| formula | space group | system | theory | result |
|---|---|---|---|---|
| monoclinic Sn2PtS6 | C2/m | nanosheet, 2 layers | r2SCAN+rVV10 | calculated E_gap 1.70 eV |
| cubic Hf2FeIr | Fm-3m | Ti-on-Hf substitution (Ti_Hf), 1 in 16 | DFT-PBEsol | energy of substitution 0.15 eV |
| (11-20) rhombohedral Na2Li2CaBi2 surface | R-3m | 4.9 Å film | DFT-HSE06 | calculated smallest valence-to-conduction band gap at the same k-point 0.789 eV |
| rhombohedral Ta2Cr3Fe | R-3m | - | DFT-PBEsol | average volume per atom 13.2 Å³/atom |
| (1 0 1) tetragonal Ba3Y2O6 surface | I4/mmm | 12.8 Å film | DFT-PBEsol | surface energy per unit area 0.61 J m⁻² |
| (11-20) rhombohedral Zr3C2 surface | R-3m | 6.6 Å film | DFT-r2SCAN | calculated E_gap 0.00 eV |
| (11-20) rhombohedral InGa3PAs3 surface | R3m | 10.1 Å film | r2SCAN+D4 | ionization energy 5.19 eV |
| rhombohedral Hf2Ti3Al2C3 | R3m | B-on-C substitution (B_C) (next to 6 Hf), 1 in 12 | PET-MAD-S 1.6 (machine-learned potential) | energy of substitution 1.55 eV |